DFT results

compound	symmetry	theory	heat of formation [eV per atom]
ordered Cd0.5Mg0.5Al1.5Ga0.5O4	R3m, No. 160	DFT-LDA	-2.9